First-principles data

When a two-dimensional (2D) nanosheet of monoclinic BiSb3Se2Te4 (space group No. 8) (thickness 1 layer) is calculated with HSE06 hybrid DFT, the computed direct gap Eg,dir is 1.360 eV.
We ran HSE03 on a sheet of HfZrSe4 (space group P21/m) (1 layer) and found that its computed direct gap Eg,dir is 0.923 eV.
We ran revPBE on the (010) facet of monoclinic ordered Ga0.75Al0.25P0.5As0.5 (space group No. 8) (thickness t = 3.9 Å) and found that its computed direct gap Eg,dir is 2.019 eV.
When HfSnO4 (space group Cmmm) is calculated with HSE06@PBE, the computed direct gap Eg,dir is 4.161 eV.
Experiment gives bulk Bi2O3 (β, tetragonal, P-421c) a band gap of 2.58 eV. When the (001) facet of ε-bismuth oxide (space group No. 56) (thickness t = 11.2 Å) is calculated with DFT (PBE), the computed direct gap Eg,dir is 1.731 eV.
When the (11-20) surface of Be2BiI (space group P3m1) (6.2 Å film) is calculated with DFT (PBEsol) (remark: doubtful: the cells may differ in a second way, such as a distortion that only some of them made, so their differences needn't come from the stated change), the computed direct gap Eg,dir is 0.242 eV.
Experiment gives bulk WS2 (3R, R3m) a smallest direct gap of 2.06 eV (77 K, A exciton transition energy, exciton binding not added). When a two-dimensional (2D) nanosheet of 3R-tungsten disulfide (5 ML) is calculated with DFT-LDA, the computed direct gap Eg,dir is 1.608 eV.
When a two-dimensional (2D) nanosheet of 1T-SnSSe (3 ML) is calculated with rev-vdW-DF2, the computed direct gap Eg,dir is 0.938 eV.